DFT results

cobalt substituting for silicon at the (211) twin boundary in C11b WSi₂, A = 0.85 nm² per solute | r2SCAN (remark: not checked against measurements; may not be fully relaxed; the solute relaxes over 1 Å off that site) | energy change on moving the solute from a substitutional site in bulk WSi₂ to the most stable segregation site: -2.06 eV